| formula | symmetry | method | result |
|---|---|---|---|
| Hf4N5 | No. 87 | DFT-PBE | E_f -1.59 eV atom⁻¹ |
| MgCu3Al4Sn | I-4m2 | DFT-r2SCAN | E_f -0.15 eV atom⁻¹ |
| BeV2 | No. 139 | DFT-PBE | E_f 0.03 eV atom⁻¹ |
| NbO6Sr2Tl | No. 14 | r²SCAN, averaged at 300 K | ⟨m_h*⟩ 2.12 m_0 |
| CaMgAg | P-62m | DFT-r2SCAN | volumetric mass density 3.84 g/cc; E_hull (compound itself excluded from the hull) 9 meV per atom; cohesive energy 2.48 eV atom⁻¹; N(E_F) 0.52 per eV per atom |
| Br2O3PoZn2 | No. 56 | DFT-HSE06 | calculated band gap E_g 4.30 eV |
| Sc3Be2Si2As | P-6m2 | DFT-r2SCAN | bulk resistivity at room temperature 23.9 μΩ·cm |
| Ag2Sr | No. 74 | DFT-PBEsol | square-wire resistivity ρ (w = 8 nm, T = 300 K) 21.9 μΩ·cm |